We ran r²SCAN on Cu2MnSnSe4 (I-4) and found that its maximum atomic magnetic moment μ_max is 4.25 Bohr magnetons, its magnetisation μ_0M is 0.00 T and its energy advantage of parallel spin alignment over the best alternative arrangement is -9 meV per magnetic atom.
When EuGdLuO₄ (#36) is calculated with r²SCAN, the maximum atomic magnetic moment μ_max is 6.84 Bohr magnetons, the magnetisation μ_0M is 0.00 T and the energy advantage of parallel spin alignment over the best alternative arrangement is -3 meV per magnetic atom.